Task: estimate the HSE06 hybrid DFT result for a Ga substitutional on Sn (GaSn) in rutile SnO2 (space group P42/mnm, #136) (charge +1, spin 1, about C2v symmetry, nucleus: Sn with 6 O at 2.05 to 2.09 Å, 4.86 Å from the atom with the most spin, mean of 4 alike) (remark: the isotropic part lacks core polarization).
Answer: tin-119 hyperfine tensor eigenvalue with the smallest absolute value 5.84 MHz, ¹¹⁹Sn hyperfine A-tensor eigenvalue with the second-largest absolute value 6.82 MHz and largest-magnitude ¹¹⁹Sn A-tensor principal component 6.91 MHz